First-principles data

compound & space group & case & theory & remark & result \\
\hline
Cu4Ni4Pd(001) surface & I4/mmm & 7.1 Å film & HSEsol & doubtful & spin polarisation near the Fermi level 1.86 % \\
BaBi3 & Pm-3m & (111) surface, 8.8 Å film & HSE06 & doubtful: it includes the strain energy of another functional's geometry & surface energy 0.3 J/m2 \\
Mo3Zr3N4 & R32 & neutral missing nitrogen atom (site 2 of 2), 40-atom cell & MS-PBEl & - & density of states within about 0.4 eV of the Fermi level 0.487 states/eV per atom \\
Ni7Pd3 & C2/m & - & PBEsol & - & longitudinal speed of sound in a polycrystal 5.739 km/s; transverse speed of sound in a polycrystal 2.981 km/s; elastic Debye temperature 436.9 K \\